SnPtS3Se (space group Cm), +3% uniaxial strain along [001], other dimensions held
functional: HSE06+D3(BJ)
remark: without LO-TO splitting
highest optical phonon frequency at Γ: 340 cm^-1

orthorhombic Hf2NbRh6Zn3 (space group No. 71)
functional: PET-OMat-S (machine-learned potential)
G_VRH: 55.56 GPa
Young's modulus (Voigt–Reuss–Hill average): 151.5 GPa
Γ-point frequency of the computational cell's topmost phonon branch: 212.4 cm^-1
Hill-averaged Poisson ratio: 0.363
longitudinal sound velocity vl (polycrystalline): 4.763 km/s
S-wave velocity of the polycrystalline material: 2.206 km/s

rhombohedral NiPtO3 (space group No. 148)
functional: hybrid DFT (HSE06)
remark: doubtful: it includes the strain energy of another functional's geometry
formation energy from the elements: -0.88 eV atom⁻¹

tetragonal Nb2Cu (space group No. 129)
functional: MS-PBEl
density of states within about 0.2 eV of the Fermi energy: 0.755 states/eV per atom

zinc blende ZnO, -1.6% uniaxial deformation along [110]
functional: Tersoff (force field)
energy difference ΔE with respect to the unstrained lattice: 1.670 meV per atom
axial stress under uniaxial loading (tensile positive): -3.038 GPa

Fe2CoPtNi2 (space group P4mm), -1.6% biaxial strain in the (110) plane
functional: DFT-PBEsol
density of states within about 0.2 eV of the Fermi energy: 1.014 states/eV per atom
DOS spin polarization near EF: -58.46 %
maximum atom-resolved spin moment: 2.683 μ_B
energy difference ΔE with respect to the unstrained lattice: 4.942 meV per atom
average in-plane normal stress (+ tensile, − compressive): -4.343 GPa

cubic Cr3Al (space group No. 225), constrained to the Co3Al lattice
functional: WC
remark: doubtful
net magnetic moment μ: 0.65 μB per atom

Cs4TlCl5 (space group I4), -2.4% uniaxial strain along [100]
functional: MS-B86bl
calculated minimum direct energy gap: 4.683 eV

TiAs2O6H2 (space group P-3)
functional: SevenNet-0+D3(BJ) (machine-learned potential)
G_VRH: 19.59 GPa
Young's modulus (Voigt–Reuss–Hill average): 42.41 GPa
elastic stiffness constant C11: 86.20 GPa
elastic stiffness constant C12: -3.66 GPa
elastic stiffness constant C13: 10.32 GPa
elastic stiffness constant C33: 9.86 GPa

orthorhombic AuSnSb2 (space group No. 65), under an applied pressure of 2 GPa
functional: DFT (LDA)
remark: doubtful
density of states within about 0.2 eV of the Fermi energy: 0.432 states/eV per atom

inverse Heusler Mn2CoSi (space group No. 216)
functional: HISS
net magnetic moment μ: 2.25 μB per atom

HBr phase III (space group No. 36), under an applied pressure of 1 GPa
functional: HSE06+D3
lowest zone-centre optic mode frequency (negative when imaginary): 47.77 cm^-1